We ran r2SCAN on the (021) twin boundary in monoclinic HfO2 (remark: from thin grains and few k-points, so it can be tenths of an eV off) and found that its energy of the highest occupied state relative to the bulk valence-band top is -0.11 eV and its lowest unoccupied state energy referenced to the bulk conduction-band minimum is -0.03 eV.
We ran PBEsol on the Σ83 (119)[1-10] symmetric tilt grain boundary in diamond-cubic Si (remark: from thin grains and few k-points, so it can be tenths of an eV off; a lower structure may exist; may depend on the cell's size) and found that its energy of the highest occupied state relative to the bulk valence-band top is -0.14 eV and its lowest unoccupied state energy referenced to the bulk conduction-band minimum is 0.15 eV.